With HSE06 hybrid DFT, we obtain for the (100) surface of TaNb2Mo5 in I4/mmm (6.7 Å film) an E<sub>vac</sub> − E<sub>F</sub> of 4.7 eV. Calculations on a (001)-oriented surface of Ba<sub>2</sub>IrO<sub>3</sub> in Immm, #71 (13.3 Å thick film) with DFT (PBEsol) yield an E<sub>vac</sub> − E<sub>F</sub> of 1.6 eV. Calculations on a (001)-oriented surface of Y<sub>3</sub>PSb<sub>2</sub> in I4/mmm, #139 (8.9 Å thick film) with r2SCAN+SOC yield an E<sub>vac</sub> − E<sub>F</sub> of 4.2 eV. With HSE06 hybrid DFT, we obtain for the (110) surface of ZrPd5Zn4 in P4/mmm (8.5 Å film) an E<sub>vac</sub> − E<sub>F</sub> of 4.3 eV. With rVV10, we obtain for a (0001)-oriented surface of Li<sub>2</sub>ZnSi in P6<sub>3</sub>/mmc, #194 (12.2 Å thick film) an E<sub>vac</sub> − E<sub>F</sub> of 2.5 eV. With DFT-LDA, we obtain for the (001) surface of Hf2CoAu in P21/m (12.2 Å film) an E<sub>vac</sub> − E<sub>F</sub> of 3.1 eV. With SCAN+rVV10, we obtain for the (10-10) surface of Hf6PtSe2 in P-62m (6.4 Å film) an E<sub>vac</sub> − E<sub>F</sub> of 3.9 eV. With r2SCAN+SOC, we obtain for a (100)-oriented surface of LaSc<sub>2</sub>Ga<sub>4</sub> in Immm, #71 (8.1 Å thick film) an E<sub>vac</sub> − E<sub>F</sub> of 3.7 eV. With MS-PBEl, we obtain for a (010)-oriented surface of Hf<sub>2</sub>ZrTiN<sub>2</sub> in Amm2, #38 (7.5 Å thick film) an E<sub>vac</sub> − E<sub>F</sub> of 3.4 eV. With HSE06 hybrid DFT, we obtain for a (111)-oriented surface of MgGa<sub>3</sub> in Pm-3m, #221 (11.9 Å thick film) (remark: doubtful) an E<sub>vac</sub> − E<sub>F</sub> of 3.9 eV. Calculations on a (100)-oriented surface of WV<sub>2</sub>O<sub>6</sub> in P4<sub>2</sub>/mnm, #136 (9.3 Å thick film) with r2SCAN meta-GGA (remark: doubtful: the run may have ended in a false, metastable or unconverged electronic or spin state) yield an E<sub>vac</sub> − E<sub>F</sub> of 5.5 eV. With r2SCAN meta-GGA, we obtain for a (100)-oriented surface of Y<sub>2</sub>HfRh<sub>2</sub> in P4/mbm, #127 (6.9 Å thick film) an E<sub>vac</sub> − E<sub>F</sub> of 3.3 eV.